amorphous InGaZnO4 quenched at 270 K/ps, O atom (bonded to 2 In, 1 Ga and 1 Zn; to 2 In and 1 Ga without the defect; 3.28 Å from the defect) at an O vacancy holding two H (charge +2; as one H on metal and a hydroxyl; the missing O was bonded to 3 Zn; nearest metals Zn at 1.8 Å, Zn at 2.2 Å, Zn at 2.5 Å, Zn at 3.2 Å and In at 3.7 Å) by DFT (r2SCAN) (remark: not checked against measurements; a learned potential made the glass; without the cell's charged background, about 0.2 eV higher per unit of positive charge; with the core hole its sign may differ) => initial-state oxygen 1s core-electron binding energy minus its mean value in the film without defects -0.22 eV, initial-state ΔBE(O 1s) vs. the same atom without the defect -0.09 eV
gaseous TaI2⁺, triplet, cation of: tantalum diiodide by ωB97X-D3(BJ) => charge on the Ta atom from Hirshfeld population analysis (HPA) 0.67 e, partial charge per I atom (Hirshfeld) 0.17 e, Hirshfeld spin on Ta 1.94, Hirshfeld Nα − Nβ for each I atom 0.03
surface-hydroxylated m-HfO2(001) (7.6 OH_br/nm²), O atom (in C5H7O2; bonded to C, and to Hf of the surface) of reacted acetylacetone (enol) (split into C5H7O2 (on Hf) and H (on O)), adsorbate coverage of 0.95 per nm² by r2SCAN ΔSCF on r2SCAN+rVV10 geometries (remark: its lab check passed, but had no case like this; other products may be lower) => binding energy Eb of the oxygen 1s level with respect to the vacuum level of the surface without adsorbates (calibrated to one measured line) 536.41 eV, O 1s relative binding energy (substrate line set to zero) 1.11 eV, initial-state contribution to the O 1s core-level shift relative to the substrate peak 0.39 eV, screening component of the substrate-referenced oxygen 1s binding-energy shift 0.72 eV
fluorine ingress at the Al/Rh-terminated (110) face of RhAl, 1.3 F atoms/nm², from its most stable site on the surface to that 2.15 to 4.3 Å deep by BEEF-vdW + harmonic transition-state theory on rescaled rev-vdW-DF2 geometries and vibrations (remark: not checked against measurements; has an imaginary mode, so a lower structure may lie near) => log10 of the rate coefficient in 1/s at 200 °C -41.7, log10 of the rate coefficient in 1/s at 300 °C -32.4, log10 of the rate coefficient in 1/s at 400 °C -25.9
atomic F adsorbed on hydroxylated α-Al2O3(0001), with 15.3 bridging OH per nm², coverage 0.73 per nm², reacted: HF (with H from the surface, unbound) by HSE06-D3//r2SCAN+rVV10 (remark: not checked against measurements; other products may be lower) => adsorption energy of the reacted state relative to the gas-phase molecule (negative if exothermic) -1.58 eV
hydroxylated α-cristobalite SiO2(101) (4.9 OH/nm², single silanols), etch step (*O)SiF3 + HF(g) → *OH + SiF4(g) (HF breaking the last Si-O back bond), 1.63 nm² supercell by transition-state theory on rev-vdW-DF2//r2SCAN+rVV10 (remark: r2SCAN+rVV10 missed its lab check on barriers) => log10 reaction rate (s⁻¹ per free site, from gas, 1 Torr, 25 °C) -7.1, log10 reaction rate (s⁻¹ per free site, from gas, 1 Torr, 250 °C) -3.2, log10 reaction rate (s⁻¹ per free site, from gas, 1 Torr, 600 °C) -1.0, common logarithm of the rate coefficient in s⁻¹ for crossing the barrier from the adsorbed state at 25 °C -5.9, common logarithm of the rate coefficient in s⁻¹ for crossing the barrier from the adsorbed state at 250 °C 1.8, common logarithm of the rate coefficient in s⁻¹ for crossing the barrier from the adsorbed state at 600 °C 6.0
indium zinc oxide (amorphous, 1 In per 5 Zn), Zn atom (bonded to 5 O at 1.95 to 2.38 Å), sample 1, generated by quenching, no defect introduced by HSE06 on r2SCAN geometries (remark: such values missed their lab check; a learned potential made the glass) => nuclear quadrupole coupling constant C_Q of ⁶⁷Zn 23.5 MHz
HfZrO4 [Pc], Ti on Hf's site, polar orthorhombic phase, Hf and Zr in alternate (001) planes, charge +1, spin 1/2, about C1 symmetry by DD-PBE0 on HSE06 geometries (remark: a lower, rearranged state exists) => total hafnium spin population -0.01 electrons, total oxygen spin population 1.06 electrons, total titanium spin population -0.04 electrons, total zirconium spin population -0.01 electrons